Calculated properties

C15 HfW2 in Fd-3m, (331) surface by DFT-PBEsol → work function Φ 3.90 eV
tetragonal Al$_4$LaMoNb in I$\bar{4}$m2 by DFT-r2SCAN → volume per atom 18.8 Å^3/atom
triclinic Be$_6$Cd$_{27}$Ga$_2$S$_{35}$(01$\bar{1}$) slab in P1 by DFT-r2SCAN (remark: may be polar) → surface energy 0.61 J m⁻²
cubic LuOs$_2$Ta(111) slab in Fm$\bar{3}$m by r2SCAN+rVV10 → surface energy 3.19 J m⁻²
tetragonal Hf$_3$Ir$_2$Sb$_4$Zn in I$\bar{4}$2d by DFT-r2SCAN → net spin moment 0.00 μB/atom
SrTa2O6 in R32, (01-15) surface by DFT-r2SCAN → ionization potential (IP) 7.00 eV
orthorhombic B$_3$CoRe$_3$(130) slab in Cmcm, treated as non-magnetic by DFT-r2SCAN → surface energy 1.91 J m⁻²
monoclinic AgMo$_2$O$_7$ in P2$_1$ by r2SCAN+U → net spin moment 0.00 μB/atom
double perovskite La$_2$LiO$_6$Ta(011) slab by DFT-r2SCAN → surface energy 0.88 J m⁻²
monoclinic Fe$_2$NiO$_8$P$_2$ in P2$_1$/c by r2SCAN+U → volume per atom 11.4 Å^3/atom
Cu3Au-type MgPt$_3$ by r2SCAN+rVV10 → net spin moment 0.00 μB/atom
monoclinic HgPtTe$_{40}$Zn$_{38}$ in Pm by r2SCAN+rVV10 → volume per atom 28.2 Å^3/atom